Calculated properties

formula  case  method  remark  mean net Bader charge of Si [e]  mean net Bader charge of Zr [e]  mean net Bader charge of O [e]
P21/c ZrO2 with 12.5% of the cations replaced by Si  no applied stress, one SQS realization with cell contents Zr28Si4O64  r²SCAN+rVV10  the monoclinic phase is strongly distorted; a more distorted form of the stress-free monoclinic phase is lower  3.30  2.69  -1.38